With r²SCAN+rVV10, we obtain for P₂Te₄Ti₅ in R-3m a density of states at the Fermi level with spin-orbit coupling of 0.35 per eV per atom.